Calculated properties

Within SevenNet-l3i5 (machine-learned potential), PdNi2Cu2In [No. 156] is found to have a heat of formation of -0.05 eV atom⁻¹.
Within OFR2, SrMgCu4Sn2 [No. 166] (remark: doubtful: it includes the strain energy of another functional's geometry) is found to have a heat of formation of -0.14 eV atom⁻¹.
Within PET-MAD-S 1.6+D3(BJ) (machine-learned potential), C5H5Cl3GaN [No. 14] is found to have a heat of formation of -0.45 eV atom⁻¹.
Within PBEsol, PdAu2In2 [No. 164] is found to have a heat of formation of -0.22 eV atom⁻¹.
Within SCAN+rVV10, AgBa2Fe2N3 [No. 9] (remark: doubtful: it includes the strain energy of another functional's geometry) is found to have a heat of formation of -0.58 eV atom⁻¹.
Within MACE-MPA-0 (machine-learned potential), Pt4Cu3Sn [No. 139] is found to have a heat of formation of -0.27 eV atom⁻¹.
Within RPA@r²SCAN, strontium thioaluminate [No. 97] is found to have a heat of formation of -1.82 eV atom⁻¹.
Within PET-OMat-S (machine-learned potential), HfZr6In [Amm2] is found to have a heat of formation of -0.10 eV atom⁻¹.
CdSn3Te4 [R-3m] was studied in PET-OMAD-S (machine-learned potential), where its heat of formation equals -0.29 eV atom⁻¹.
Within LDA, CuCo [Pmma] (remark: doubtful: it includes the strain energy of another functional's geometry) is found to have a heat of formation of 0.18 eV atom⁻¹.
Hf4NiP [No. 124] was studied in SevenNet-0 (machine-learned potential), where its heat of formation equals -0.65 eV atom⁻¹.
Within PBE, Mn5CuBi3 [P63/mcm] is found to have a heat of formation of 0.42 eV atom⁻¹.